First-principles data

PBEsol (partly with r²SCAN force constants) + T-matrix and Boltzmann transport predicts that a gold-on-indium substitution in indium gallium zinc oxide (ZnInGaO4) [No. 160] (ordered model, q = 0, orientational average) (remark: the same calculation in r2SCAN missed its lab check; the real, disordered material conducts heat much less well) has a lattice thermal conductivity at 300 K for a defect concentration of 1 × 10¹⁷ cm⁻³ of 22.7 W/(m·K), a phonon thermal conductivity at 300 K and a defect density of 1 × 10¹⁸ cm⁻³ of 22.7 W/(m·K), a lattice thermal conductivity at 300 K for a defect concentration of 1 × 10¹⁹ cm⁻³ of 22.3 W/(m·K), a κ_ph (T = 300 K, N_def = 1 × 10²⁰ cm⁻³) of 19.4 W/(m·K) and a lattice thermal conductivity (LTC) with 1 × 10^21 defects/cm^3 at T = 300 K of 11.4 W/(m·K).
PBEsol (partly with r²SCAN force constants) + T-matrix and Boltzmann transport predicts that Re on C's site in 4H-SiC [P63mc] (4H polytype, quasi-cubic (k) C site, charge +1, 2 unpaired electrons, Re relaxed off the site, no free-carrier scattering, 1e20 defects/cm³, averaged over directions) (remark: the same calculation in r2SCAN missed its lab check on dopants that give free carriers; leaves out scattering by the defect's spin or reorientation; from a small supercell, whose images affect the defect strongly) has a LTC at 300 K with the defect modelled solely by its mass difference ΔM of 126 W/(m·K).
r²SCAN + T-matrix and Boltzmann transport gives interstitial aluminum in beta-gallium oxide (defect charge +3, conc. 1E20 cm-3, w/o free-carrier scattering, directional avg.) (remark: this method missed its lab check on dopants that give free carriers; the defect's scattering is probably a little low) a lattice thermal conductivity at 300 K with defect scattering from force-constant changes only (defect mass neglected) of 12.5 W/(m·K).